DFT results

Crystal; Space group; Functional; Result
Rb5HCl4; Immm, no. 71; r2SCAN+rVV10; "average net Bader charge per Rb atom 0.84 e; average net Bader charge per H atom -0.78 e; average net Bader charge per Cl atom -0.85 e"
Sc6Pd5In; Immm, no. 71; DFT (r2SCAN); "average net Bader charge per Sc atom 1.57 e; average net Bader charge per Pd atom -1.68 e; average net Bader charge per In atom -1.03 e"
Sr10CoFe4Mo5O30; P1, no. 1; r2SCAN+U; "average net Bader charge per Sr atom 1.64 e; average net Bader charge per Co atom 1.45 e; average net Bader charge per Fe atom 1.60 e; average net Bader charge per Mo atom 2.85 e; average net Bader charge per O atom -1.28 e"
LaCoAl4; Pmma, no. 51; DFT (r2SCAN); "average net Bader charge per La atom 1.23 e; average net Bader charge per Co atom -4.18 e; average net Bader charge per Al atom 0.74 e"
Ca3MoN4; Pnma; DFT (r2SCAN); "average net Bader charge per Ca atom 1.47 e; average net Bader charge per Mo atom 2.12 e; average net Bader charge per N atom -1.63 e"
FeSn3; Cmce; DFT (r2SCAN); "average net Bader charge per Fe atom -0.04 e; average net Bader charge per Sn atom 0.01 e"
LaNi4Sn2; I4/mcm, no. 140; DFT (r2SCAN); "average net Bader charge per La atom 1.41 e; average net Bader charge per Ni atom -0.39 e; average net Bader charge per Sn atom 0.07 e"
VSBr; P21/m; r2SCAN+rVV10; "average net Bader charge per V atom 1.49 e; average net Bader charge per S atom -0.91 e; average net Bader charge per Br atom -0.58 e"